formula, space group, case, theory, remark, result
trigonal Y₂Ga₆Al, "P-3m1, No. 164", -, r2SCAN, -, phonon energy below which half of the resistivity at 77 K lies 12 meV
orthorhombic TlEr₂Cu₃S₅, "Cmcm, No. 63", -, r2SCAN, -, energy of formation -1.29 eV per atom
wurtz-stannite Ag₂MnSnS₄, -, -, r2SCAN, -, isochoric specific heat at 298 K 0.357 J/(g K)
cubic NbRhSb, "F-43m, No. 216", -, r2SCAN, has imaginary modes; without LO-TO splitting, top optical phonon 206 cm⁻¹
jeremejevite (Al₆(BO₃)₅F₃), -, -, r2SCAN, -, highest phonon frequency 1464 cm-1; mean phonon frequency 591 cm-1; Debye temperature of the mean phonon frequency 1135 K; widest phonon gap 160 cm-1; zero point energy 110.0 meV/atom; isochoric specific heat at 298 K 0.808 J/(g K)
monoclinic MgMnMo₂N₄, "P2/c, No. 13", 300 K, r2SCAN, -, cubic forces at classical thermal displacements percent of harmonic 10; four phonon percent of heat carrying phonons scattering 11; tunnelling percent of conductivity 1
AgS2O7, P-1, at 300 K, r2SCAN, -, frequency below which heat is carried (50%) 41 cm-1; frequency below which heat is carried (90%) 299 cm-1
antifluorite dirhodium phosphide, -, -, r2SCAN, without LO-TO splitting, top optical phonon 325 cm⁻¹